Simulation summary

Compound & Space group & Theory & Result \\
\hline
V4AuCuC2 & P-6m2 & PBEsol & phonon-limited resistivity at 300 K 26.5 μΩ cm \\
Pt$_{2}$Ni$_{2}$Cu$_{3}$Ru & No. 69 & HSE06 & theoretical band gap 0.00 eV \\
Nb3Ta2Mo & Amm2 & PBEsol+DMFT & largest lasting moment of a d shell in the paramagnet 0.132 μB; largest instantaneous moment of a d shell 1.745 μB; mass enhancement of the quasiparticles 1.076 \\
AgO$_3$Se & No. 11 & r2SCAN & density 6.263 g/cm³; mean distance to the nearest neighbour 1.865 Å; lattice constant a 5.318 Å; lattice constant b 7.046 Å; lattice constant c 6.798 Å; β of the conventional cell 102.1 ° \\